First-principles data

Calculations on a neutral Al vacancy defect (Vac_Al) in tetragonal Os3AlSi2 (P4/mmm) with DFT (r2SCAN) yield a net moment change per monovacancy (ΔM_vac) of 0.00 Bohr magnetons.